Computed values

Calculations on the etch step (*N)2(*NH)Si(OH) + HF(g) + NH3(g) → (*N)2(*NH)SiF + H2O(g) + NH3(g) (HF replacing OH, with NH3 as the proton's relay) on β-Si3N4(0001) slab capped with 6.0 OH/nm² and 6.0 NH/nm² (1.50 nm² cell) with HSE06-D3(BJ)//r2SCAN+rVV10 (remark: not checked against measurements; a proton is already shared or passed in the adsorbed state; the surface is metastable, as it has a lower form) yield a ΔE_ads of the co-adsorbed reactant pair (negative if favorable) of -1.42 eV.